{"formula": "rutile SnO2", "sg": "P42/mnm", "case": "Al on Sn's site next to Ta on Sn's site, charge +1, spin 1/2, about Cs symmetry, nucleus: Sn with 6 O at 2.03 to 2.25 Å, 2.25 Å from the atom with the most spin", "xc": "HSE06", "remark": "the isotropic part lacks core polarization", "A(¹¹⁹Sn) principal value (smallest in magnitude) [MHz]": 73.0, "principal ¹¹⁹Sn hyperfine coupling constant of intermediate magnitude [MHz]": 77.3, "largest-magnitude principal value of the ¹¹⁹Sn hyperfine tensor [MHz]": 92.0}